Calculated properties

1. ZnO (space group P63mc) doped with 2.6×10²¹ cm⁻³ Mo (6.25% of the Zn sublattice), periodic array of neutral dopants, at the undoped r2SCAN lattice, site symmetry m, no spin-orbit coupling: TASK on r2SCAN geometries (remark: not checked against measurements; another form is close in energy, and other methods may prefer it; dopant states pin the Fermi level, so the carrier count is an estimate) mean energy of the lowest majority-spin Mo d level in the conduction band (above the valence band edge) 2.12 eV, bottom of the lowest majority-spin Mo d level in the conduction band (above the valence band edge) 1.36 eV, top of the lowest majority-spin Mo d level in the conduction band (above the valence band edge) 3.70 eV, filling of the lowest majority-spin Mo d level in the conduction band 91 %, share on Mo of the lowest majority-spin Mo d level in the conduction band 69 %